First-principles data

Si–O bond cleavage in SiF3-OSn(OH)3 (tin silicate cluster model) by HF2⁻ in aqueous solution, 3 further explicit waters, etchant at 1 mol/L, associative path / PBE0-D3(BJ)/SMD//B3LYP-D4 (remark: this method missed its lab check; in ωB97M-V/SMD it lies below a neighboring minimum, so is no barrier from that side; includes the metal's uptake of water; the metal may hold too few waters; forms with a further bridge, which can be much lower, were left out) / Gibbs free energy of the fourth transition state (2 H transfers) relative to the separated reactants at 25 °C -51.8 kJ mol⁻¹
monoclinic HfO2 (space group P21/c), Sr on Hf's site next to Ta on Hf's site, charge -2, spin 1/2, about C1 symmetry, nucleus: Ta with 7 O at 1.94 to 2.29 Å, part of the defect and with the most spin / r2SCAN on HSE06 geometries / integrated spin magnetization in the atom's Voronoi volume 0.629 electrons
wurtzite AlN (space group P63mc), Hf on Al's site next to Hf on Al's site, charge +1, spin 1/2, about Cs symmetry, nucleus: Al with 4 N at 1.87 to 1.91 Å, 3.08 Å from the atom with the most spin / DD-PBE0 on HSE06 geometries (remark: the isotropic part lacks core polarization) / isotropic ²⁷Al HFCC -6.87 MHz / axial part b of the aluminum-27 hyperfine interaction (A∥ = A_iso + 2b) 3.93 MHz
rutile SnO2 (space group P42/mnm), Mo on Sn's site, net spin 1 μB at charge +1 and 2 μB at charge 0 / r2SCAN (remark: one charge would lose its carrier to a band; such barriers missed their lab check, and real ones can be far lower) / classical activation energy for electron capture at charge +1, from the CC diagram 0.32 eV / classical barrier for hole capture at charge state 0 (configuration-coordinate diagram) 0.54 eV
MoSi2 (space group No. 180), C40 structure, in shear on (0001) along [-12-10], other stresses relaxed / r2SCAN (remark: treated as a metal, though r2SCAN gives it a small gap) / shear force per unit deformed area at 1.4% shear strain 2.19 GPa / shear force per unit deformed area at 3.5% shear strain 5.46 GPa / shear force per unit deformed area at 7% shear strain 10.8 GPa / shear force per unit deformed area at 10.5% shear strain 15.9 GPa / shear force per unit deformed area at 14% shear strain 20.5 GPa / shear force per unit deformed area at 17.5% shear strain 24.5 GPa
Ni-site Re in amorphous Ni50Ta50, mean over sites / r2SCAN (remark: a learned potential made the glass) / Bader charge of Re -1.04 e / Bader region volume of the Re atom 18.6 Å³ / atomic magnetic moment of Re 0 μB / distance from Re to its nearest neighbor 2.45 Å
the gas-phase insertion WH2Cp2 + SiHCl → WH(SiH2Cl)Cp2 / ωB97X-D3(BJ) / separation in the product of the tungsten and hydrogen atoms whose bond was cleaved 3.40 Å / W–H Mayer bond order in the product (broken bond) 0.00 / W–Si internuclear separation for the product's new bond 2.48 Å / Mayer bond order of the new W-Si bond in the product 0.95 / Si–H internuclear separation for the product's new bond 1.49 Å / Mayer bond order of the new Si-H bond in the product 0.95
H2/Al3Ta(110) (Al termination, N(CH3)2 precoverage 3.6 nm⁻²), 1.4 nm² cell / optB88-vdW//rev-vdW-DF2 (remark: the same calculation in rev-vdW-DF2 missed its lab check on clean surfaces) / surface binding energy of the adsorbate, E_b (negative if bound) -0.10 eV / coverage-induced change in adsorption energy from the clean surface (positive if weaker) -0.03 eV
Ru(0001) with 1 ML of H in fcc sites, intact adsorbed AlH3(NMe3), coverage 0.99 per nm² / r2SCAN on r2SCAN+rVV10 geometries / work function of the adsorbate-covered surface 3.28 eV
Si dangling bond (backed by three C) with added OH near the interface of SiO2 on the polar faces of 4H-SiC (model 3), 0.7 Å into the 4H-SiC from interface 1, the Si face, (0001), of 4H-SiC against SiO2 / HISS (remark: one site in one model; the site was built around H, so may be tight; a lower structure may be missing; its depth differs with its charge; not checked against measurements) / dissociation energy into the defect plus a free OH radical (positive if bound), charge 0 conserved 5.53 eV / binding energy (positive if bound) relative to a free OH radical (Fermi level at the VBM of 4H-SiC) 3.71 eV / binding energy (positive if bound) relative to a free OH radical (Fermi level at mid-gap of 4H-SiC) 5.53 eV / binding energy (positive if bound) relative to a free OH radical (Fermi level at the CBM of 4H-SiC) 5.17 eV
Au(111) slab, initially bare, with O surface coverage of 20.6 atoms per square nanometre, 0.87 nm² cell / rev-vdW-DF2//r2SCAN+rVV10 (remark: a rebuilt layer, which a real surface needn't reach; r2SCAN+rVV10 missed its lab check on level shifts) / electron work function 6.91 eV / Φ(modified) − Φ(unmodified) 1.47 eV
amorphous InGaZnO4 of low density (5.24 g/cm³), Ga atom (neighbours O at 1.80 and 1.83 Å; H at 1.90 Å; nearest metal Zn at 2.83 Å; 1.9 Å from the defect) with the most spin in its sphere at an O vacancy holding one H (charge 0; as H on metal; the missing O was bonded to 2 Ga and 1 Zn; nearest metals Ga at 2.1 Å, Ga at 2.5 Å, Zn at 2.7 Å, Ga at 3.4 Å and In at 3.4 Å) / HSE06 on r2SCAN geometries (remark: not checked against measurements; a learned potential made the glass; this method's Ga and In couplings were 30 to 70% too small in two measured radicals; the isotropic part lacks core polarization; this form is never the stable one in HSE06) / A_iso(⁶⁹Ga) 3485 MHz / ⁶⁹Ga hyperfine tensor eigenvalue closest to zero 3406 MHz / ⁶⁹Ga hyperfine coupling A_yy (intermediate-magnitude principal value) 3408 MHz / principal ⁶⁹Ga HFCC (largest in magnitude) 3643 MHz
alpha-cristobalite SiO2 (101) surface carrying 4.9 × 10¹⁴ single silanols/cm², band of the torsion of OH bonded to Si (mixed with the bend of OH bonded to Si; the higher in wavenumber of 2 such; one mode per cell) at the reacting site after the step Hf-O-H* + SiH(NMe2)3 → Hf-O-SiH(NMe2)2* + HNMe2 (earlier: HfCl4 binds at O-H and loses Cl as HCl, then H2O replaces the grafted group's Cl with OH, releasing HCl (three times)), 1.6 nm² cell / PBEsol (remark: not checked against measurements; the product may have lower forms; rough, from few k-points) / infrared intensity per cell, sum of the two in-plane polarizations 240 km/mol
Ge dangling bond back-bonded to three Ge atoms near the SiO2/Ge(001) interface, 1.1 Å into the Ge from interface 2, total charge +1, reaction: Ge-H → bare Ge + H in a nearby bond / HISS + transition-state theory with a kT/h prefactor (remark: one path at one site in one model; a carrier stays in the bands, so the reacting atoms have another charge; not checked against measurements) / log₁₀ of the forward reaction rate (s⁻¹) including zero-point energy at 125 °C -14.9 / log₁₀ of the forward reaction rate (s⁻¹) including zero-point energy at 400 °C -3.3
amorphous In-Ga oxide (In:Ga = 3:1), Ga atom (bonded to 5 O at 1.87 to 2.02 Å), defect-free, quenched sample 6 / r2SCAN (remark: such values missed their lab check; a learned potential made the glass) / NQCC C_Q for Ga-71 -14.2 MHz / asymmetry parameter η of the electric field gradient tensor 0.71
TiN(100) partially O-substituted on the N sublattice at 1.4 per nm², initially bare, recoil ejection of Ti from the surface, kick along the outward normal to the Ti atom, which has 4 Ti-N and 1 Ti-O bonds to the surface and lies 0.20 Å below the highest atom, 0.71 nm² cell at 0 K, one trajectory after a recoil of 8.854 eV / r2SCAN molecular dynamics / ΔPE at 9.01 fs 0.95 eV / ΔPE at 18.96 fs 2.39 eV / ΔPE at 28.37 fs 3.95 eV / ΔPE at 42.15 fs 5.56 eV / ΔPE at 58.84 fs 6.55 eV / ΔPE at 81.29 fs 7.32 eV
uncoated MgO(100) substrate, ordered monolayer of the carboxylic acid C7H6O2 (R-COOH → RCOO* + H*, R = phenyl, H* on a surface anion), 3.25 molecules per nm², 2 per cell / r2SCAN+rVV10 on rev-vdW-DF2 geometries (remark: not checked against measurements) / average reaction energy per adsorbate (uncoated surface and gas as reference, negative = favourable) -1.95 eV
gaseous SbH(NHMe)2, name: hydridobis(methylamido)antimony / G0W0@ωB97X-D3(BJ)//ωB97X-D3(BJ) (remark: not checked against measurements) / electron binding energy of occupied level 2, numbered downward from the highest with degenerate levels taken together 9.4 eV / electron binding energy of occupied level 3, numbered downward from the highest with degenerate levels taken together 9.5 eV / electron binding energy of occupied level 4, numbered downward from the highest with degenerate levels taken together 11.9 eV / electron binding energy of occupied level 5, numbered downward from the highest with degenerate levels taken together 12.4 eV / electron binding energy of occupied level 6, numbered downward from the highest with degenerate levels taken together 13.9 eV / electron binding energy of occupied level 7, numbered downward from the highest with degenerate levels taken together 14.3 eV
2H-MoS2 (space group No. 194), point defect Ti_Mo, net spin 0 μB at charge 0 and 1 μB at charge -1 / HISS / ΔQ in the one-dimensional configuration coordinate diagram (0/-1) 0.57 amu^½ Å / largest single-atom relaxation between charge states 0 and -1 0.03 Å
Be-doped rock-salt ZnO (1 Be replacing Zn in 16 formula units), stress-free, space group R3m, pseudocubic axes a ≤ b ≤ c, single domain at 0 K and fixed strain / PBEsol (remark: the same calculation in r2SCAN+rVV10 missed its lab check; the gap is narrow, which makes responses unsure) / avg. static dielectric constant κ 25.9 / ε_s along a 25.9 / static dielectric tensor component ε_bb 25.9 / ε_c(0) 25.9
amorphous In-Ga-Zn oxide (In:Ga:Zn = 3:1:1), In atom (bonded to 6 O; 3.66 Å from the defect) at an O vacancy with one H 2.9 Å away (charge -1; as H on metal; the missing O was bonded to 2 In, 1 Ga and 1 Zn; the metals nearest to the vacant site are Ga at 1.4 Å, In at 2.0 Å, In at 2.2 Å, Zn at 2.4 Å and Ga at 3.2 Å) / r2SCAN (remark: such values missed their lab check, which had only other elements; a learned potential made the glass; the structure isn't a minimum in HSE06; it may ionize in a larger cell; metals trap two of the electrons, and in HSE06 such forms are almost never as stable as charge +1) / ¹¹⁵In quadrupolar coupling constant C_Q 257 MHz / asymmetry parameter η of the electric field gradient tensor 0.56
dangling bond of O3≡Si• type near the SiO2/Si0.75Ge0.25(001) interface (Si0.75Ge0.25 strained to Si), 3.6 Å into the amorphous SiO2 from interface 2, total charge 0, reaction: Si• + H2O → Si-OH + H / r2SCAN+rVV10 (remark: one path at one site in one model; the bonds that change differ from those named; the released atom ends up bonded, not free; more than one step, with one saddle converged; not checked against measurements) / apparent activation energy relative to the separated neutral dangling bond and gas-phase H2O -0.12 eV
elementary step Al(C2H5)2* + * → Al(C2H5)* + C2H5* on Al-terminated Ni2Al3(10-11) / r2SCAN+rVV10//rev-vdW-DF2 (remark: the same calculation in rev-vdW-DF2 missed its lab check; the saddle has no imaginary mode on a rigid slab) / E_TS − E_IS, with the adsorbed reactant as initial state 0.07 eV
Cr_W point defect in suspended monolayer 2H-WTe2 / HSE06 (remark: such sites, shapes and spins missed their lab check) / nearest-neighbor Cr–Te distance in charge state +1 2.68 Å / Bader partial charge on the Cr atom, cell charge +1 0.84 e / nearest-neighbor Cr–Te distance in charge state 0 2.69 Å / Bader partial charge on the Cr atom, cell charge 0 0.85 e / nearest-neighbor Cr–Te distance in charge state -1 2.64 Å / Bader partial charge on the Cr atom, cell charge -1 0.87 e